Calculated properties

hexagonal TlBa6Ag3Te14 (P6_3/mcm) / r2SCAN+rVV10 / density ρ: 6.31 g/cm3 / energy above the lowest-energy combination of other phases: -22 meV per atom / energy of cohesion: 3.66 eV atom⁻¹
tetragonal Hf11Fe25Ge12 (P4/mmm) / r2SCAN / density ρ: 11.25 g/cm3 / energy above the lowest-energy combination of other phases: 281 meV per atom / energy of cohesion: 4.97 eV atom⁻¹ / D(E_F): 0.16 per eV per atom
rhombohedral Lu2Sc6MgIr9 (R-3) / r2SCAN / density ρ: 13.04 g/cm3 / energy above the lowest-energy combination of other phases: 12 meV per atom / energy of cohesion: 6.50 eV atom⁻¹ / D(E_F): 0.18 per eV per atom
tetragonal Ni5AlTe2 (I4/mmm) / r2SCAN+rVV10 / density ρ: 7.45 g/cm3 / energy above the lowest-energy combination of other phases: -30 meV per atom / energy of cohesion: 4.51 eV atom⁻¹ / D(E_F): 0.36 per eV per atom
trigonal La6O8(O2) (P-31m) / r2SCAN / density ρ: 6.31 g/cm3 / energy above the lowest-energy combination of other phases: 83 meV per atom / energy of cohesion: 6.65 eV atom⁻¹
LaAuTe (Pnma) / PBEsol / density ρ: 9.21 g/cm3 / energy above the lowest-energy combination of other phases: 88 meV per atom / D(E_F): 0.01 per eV per atom
tetragonal Cu9Al3Ge (P-42m) / r2SCAN / density ρ: 7.45 g/cm3 / energy above the lowest-energy combination of other phases: 37 meV per atom / energy of cohesion: 3.97 eV atom⁻¹ / D(E_F): 0.20 per eV per atom
Ca2SnO4 (Pbam) / r2SCAN+rVV10 / density ρ: 4.84 g/cm3 / energy above the lowest-energy combination of other phases: -25 meV per atom / energy of cohesion: 5.54 eV atom⁻¹
tetragonal PaGeTe (P4/nmm) / optB86b-vdW / density ρ: 9.62 g/cm3 / energy above the lowest-energy combination of other phases: 74 meV per atom / D(E_F): 1.21 per eV per atom
y-Y2Si2O7 / r2SCAN / density ρ: 4.06 g/cm3 / energy above the lowest-energy combination of other phases: 6 meV per atom / energy of cohesion: 6.91 eV atom⁻¹ [observed: Y2Si2O7 (phase not stated): density 4.06 g/cm³]
Zn2SnSb2I2 (P-4m2) / r2SCAN+rVV10 / density ρ: 5.27 g/cm3 / energy above the lowest-energy combination of other phases: 21 meV per atom / energy of cohesion: 2.50 eV atom⁻¹
orthorhombic SrGaP (Pnma) / r2SCAN / density ρ: 4.07 g/cm3 / energy above the lowest-energy combination of other phases: 281 meV per atom / energy of cohesion: 3.35 eV atom⁻¹
ZnSb2 (P43212) / r2SCAN+rVV10 / density ρ: 6.37 g/cm3 / energy above the lowest-energy combination of other phases: 73 meV per atom / energy of cohesion: 2.41 eV atom⁻¹
hexagonal Hf3Ru3SiAs2 (P-62m) / r2SCAN / density ρ: 11.85 g/cm3 / energy above the lowest-energy combination of other phases: -37 meV per atom / energy of cohesion: 6.33 eV atom⁻¹ / D(E_F): 0.51 per eV per atom
orthorhombic Ba2CuO3 (Cmcm) / r2SCAN+U / density ρ: 6.29 g/cm3 / energy above the lowest-energy combination of other phases: 70 meV per atom
trigonal NaLi5Zn3Se3S3 (P31m) / r2SCAN / density ρ: 3.50 g/cm3 / energy above the lowest-energy combination of other phases: 18 meV per atom / energy of cohesion: 3.21 eV atom⁻¹
orthorhombic Fe2Co7Al2B8 (Immm) / r2SCAN / density ρ: 6.85 g/cm3 / energy above the lowest-energy combination of other phases: 18 meV per atom / energy of cohesion: 5.52 eV atom⁻¹ / D(E_F): 0.28 per eV per atom
monoclinic Li2Ti5N7 (C2/m) / r2SCAN / density ρ: 4.49 g/cm3 / energy above the lowest-energy combination of other phases: -1 meV per atom / energy of cohesion: 5.98 eV atom⁻¹ / D(E_F): 0.19 per eV per atom
monoclinic Li5Si2B12 (C2) / r2SCAN / density ρ: 1.87 g/cm3 / energy above the lowest-energy combination of other phases: 38 meV per atom / energy of cohesion: 5.03 eV atom⁻¹ / D(E_F): 0.04 per eV per atom
cubic Pt3O4 (Pm-3n) / r2SCAN / density ρ: 12.18 g/cm3 / energy above the lowest-energy combination of other phases: -35 meV per atom / D(E_F): 0.64 per eV per atom [observed: Pt3O4 (cubic): density 12.3 g/cm³]
orthorhombic SnB4S7 (Pmn2_1) / r2SCAN / density ρ: 3.28 g/cm3 / energy above the lowest-energy combination of other phases: 16 meV per atom / energy of cohesion: 4.54 eV atom⁻¹
trigonal Pd2Pt (P-3m1) / optB86b-vdW / density ρ: 15.02 g/cm3 / energy above the lowest-energy combination of other phases: 11 meV per atom / D(E_F): 2.17 per eV per atom
triclinic Be3GePN5 (P1) / r2SCAN / density ρ: 4.00 g/cm3 / energy above the lowest-energy combination of other phases: 22 meV per atom / energy of cohesion: 5.25 eV atom⁻¹
tetragonal MgGa2Te4 (P-42m) / r2SCAN+rVV10 / density ρ: 5.03 g/cm3 / energy above the lowest-energy combination of other phases: 20 meV per atom / energy of cohesion: 3.11 eV atom⁻¹